DFT results

Crystal	Case	Functional	Remark	Result
HCl adsorbed on bare Cu(110)	coverage 0.93 per nm², intact	r2SCAN+rVV10	at best metastable, as a reacted form is lower in r2SCAN+rVV10	minimum Cl-Cu distance between adsorbate Cl and surface Cu 2.48 angstrom; largest Δr(Cl–H) upon adsorption 0.079 angstrom
HfCl4 adsorbed on bare Cu2O(111)	coverage 0.81 per nm², intact	r2SCAN+rVV10	partly dissociated, with a bond stretched by over 18%; the gap nearly closes, so it's sensitive to the cell and method; a bond of the surface opens	minimum Cl-Cu distance between adsorbate Cl and surface Cu 2.14 angstrom; minimum Hf-O distance between adsorbate Hf and surface O 1.88 angstrom; largest Δr(Hf–Cl) upon adsorption 0.575 angstrom